Simulation summary

| Crystal | Space group | Method | Calculated minimum direct energy gap [eV] | Calculated band gap in the presence of spin-orbit coupling [eV] |
|---|---|---|---|---|
| LiReN2 | P6_3/mmc, No. 194 | HSE06 | 2.93 | 0.79 |